Simulation summary

## Si, (Sb(Si)–C(Si)) defect complex, charge -1, Cs but nearly C3v symmetry, local vibrational mode: the 2nd highest of 2
DFT (r2SCAN) results
isotope shift of the harmonic wavenumber (¹³C in place of ¹²C at the defect's C): -23.5 cm-1
isotope shift of the harmonic wavenumber (³⁰Si in place of ²⁸Si at a Si 1.89 Å from the defect's C): -2.8 cm-1

## non-crystalline Al2O3 with 7.2 surface OH groups per square nanometer, tricarbonyl(cycloheptatriene)molybdenum adsorbed on a full inhibitor layer of aniline (bound by aniline + OH* → C6H6N* + H2O; 4.5 per nm²), less one molecule per cell,, surface cell area 1.11 nm², p = 10 Pa
transition-state theory on HSE06-D3(BJ)//r2SCAN+rVV10 results
remark: not checked against measurements; one patch of a glass that a learned potential made; the slab has a lower form; with estimated vibrations
log10 of the equilibrium fractional coverage by the intact molecule, ignoring reactions (250 °C): -7.7

## tetragonal (P42/nmc) Hf0.75Zr0.25O2 with Al on 12.5% of the cation sites and compensating vacancies on 3.12% of the O sites, stress-free, one quasi-random Hf21Zr7Al4O62 cell
DFT (PBEsol) results
remark: not checked against measurements; the tetragonal cell is distorted, and is tetragonal only on average
shortest edge of the pseudocubic cell: 5.035 Å
middle edge of the pseudocubic cell: 5.041 Å
longest edge of the pseudocubic cell: 5.157 Å

## reaction Ru(CH2CHCHCH2)(PhEt)* → Ru(CH2CHCHCH2)* + PhEt* on Ru(10-15), PhEt: ethylbenzene
RPBE//rev-vdW-DF2 results
remark: the path may rise further; only an estimate, as no saddle converged
activation barrier from the adsorbed reactant: 0.13 eV
energy of the transition state relative to the gas-phase reactant: -1.62 eV

## Ge(100)-(2×1), with one Br on each dimer atom, etch step (*Ge)2(*GeBr)GeBr + HBr(g) → (*Ge)2GeBr2 + *GeHBr (HBr breaking the Ge-Ge dimer bond), 1.28 nm² cell
HSE06-D3(BJ)//r2SCAN+rVV10 with a ωB97M-V cluster correction results
remark: not checked against measurements
adsorption energy before reaction (negative if bound): -0.20 eV
reaction energy (from the separated reactants to the product): 0.36 eV

## gas-phase dissociation GaMe2(SiMe3)⁺ → GaMe2⁺ + SiMe3
ωB97M-V//ωB97X-D3(BJ) results
remark: not checked against measurements
dissociation energy at 0 K: 1.40 eV

## wurtzite AlN co-doped with In (8.33% of cation sites) and La (8.33% of cation sites), zero pressure, one Al40In4La4N48 SQS
r2SCAN+rVV10 results
remark: this method missed its lab check
optical permittivity perpendicular to c: 4.90
optical permittivity along c: 5.03

## α-cristobalite SiO2(101) slab bearing 4.9 single silanols (≡Si-OH) per square nanometer of surface, band of the antisymmetric Si-O stretch of O bonded to two Si (one mode per cell) at the reacting site after the step O-H* + SiH2I2 → O-SiH2I* + HI, cell area 1.6 nm²
r2SCAN+rVV10 results
remark: not checked against measurements; the product may have lower forms
infrared intensity (per cell, field normal to the surface): 300 km/mol

## ZnO, C(O) defect, charge q = 0, 2S = 2, n_def = 1×10²⁰ cm⁻³
PBEsol (partly with r2SCAN force constants) + T-matrix and Boltzmann transport results
remark: the same calculation in r2SCAN missed its lab check; leaves out scattering by the defect's spin or reorientation; the change in the bonds probably reaches beyond the atoms calculated; from a small supercell, whose images affect the defect strongly; the longest shear waves are probably too slow
mean phonon-defect scattering rate from the force-constant change alone (0.5 THz): 0.075 ns⁻¹
mean phonon-defect scattering rate from the force-constant change alone (1 THz): 0.92 ns⁻¹

## ScAl7N8 in Cm, Ti on Sc's site, an ordered alloy
hybrid DFT (HSE06) results
remark: less sure for a partly filled d or f shell; the host's gap may be too narrow; this method missed its lab check
transition level above valence band (+1/0): 3.84 eV
transition level below conduction band (+1/0): 1.54 eV
transition level above valence band (0/-1): 5.14 eV
transition level below conduction band (0/-1): 0.23 eV

## rock-salt TaC, crystal structure from r2SCAN
DFT (r2SCAN) results
product ρλ of resistivity and mean free path (constant mean free path): 6.99 ×10⁻¹⁶ Ω m²

## a-Si3N4 with 4.3 F/nm² and 4.3 NH/nm², reaction N-H* + MoF6 → N-MoF5* + HF, surface cell area 1.16 nm², p = 10 Pa
transition-state theory on r2SCAN+rVV10 results
remark: this method missed its lab check on sticking probabilities; its edge-sharing tetrahedra may be unusually reactive; one patch of a glass that a learned potential made; the slab has a lower form; with estimated vibrations
Arrhenius activation energy of the reaction from the adsorbed state (250 °C): 0.94 eV
log10 of the prefactor of the reaction from the adsorbed state in s⁻¹ (250 °C): 13.5
log10 of the rate constant of the reaction from the adsorbed state in s⁻¹ (250 °C): 4.5
log10 of the reverse rate constant in s⁻¹ (250 °C): 5.1
log10 of the reaction probability per collision (250 °C): -8.2

## the gas-phase ion-pair formation e⁻ + Mo(PF3) → Mo⁺ + PF3⁻ + e⁻
PBE0-D3(BJ)//ωB97X-D3(BJ) results
remark: not checked against measurements; a ground state's spin is unsure
thermochemical threshold energy at 0 K: 7.58 eV

## gaseous TiCl2Br⁻, triplet, anion of: bromodichlorotitanium
B2GP-PLYP-D3(BJ)//ωB97X-D3(BJ) results
remark: the singlet is spin-contaminated, so the true gap is probably about twice this
electronic energy of the singlet relative to the triplet: 0.32 eV

## a free-standing (110) film of 6 cation layers cut from tetragonal (P42/nmc) Hf0.5Zr0.5O2, indexed on a 3.6 × 3.6 × 5.2 Å cell, Hf and Zr in alternate planes, with 1 × (O replaced by 2 Cl) on each face per 26 Å² cell
HSE06 on r2SCAN+rVV10 geometries results
remark: not checked against measurements; the film left that phase as it relaxed, and what it became depends on the search; the k-mesh can miss a band edge
ionisation energy (mean of both faces): 8.33 eV
electron affinity (mean of both faces): 4.02 eV
calculated band gap (counting any surface states): 4.31 eV

## Ca:Hf0.5Zr0.5O2 in the antipolar Pbca phase, 6.25 cation% Ca, with compensating V_O on 3.12% of O sites, zero pressure, one Hf15Zr15Ca2O62 SQS
r2SCAN+rVV10 results
remark: not checked against measurements
energy relative to the polar Pca21 phase: -17.9 meV per formula unit